Simulation summary

Crystal; Symmetry; System; Theory; Remark; Solution energy of Nb relative to bulk Nb [eV]
hexagonal TiB2; P6/mmm, hexagonal; Nb_i center; PBEsol on r²SCAN geometries; "not checked against measurements; may not be converged with the cell's size; it pushes an atom of Ti off its site"; 11.32